Computed values

| compound | symmetry | case | theory | total energy with respect to the P-3m1 configuration with 0% unlike-atom pairs [meV atom⁻¹] |
|---|---|---|---|---|
| HfVAlC | P-3m1 | P-3m1 order with 25% unlike pairs | MACE-MPA-0 (machine-learned potential) | -6.324 |
| AlTaHfC | P63mc | - | PET-OMAD-S (machine-learned potential) | -18.27 |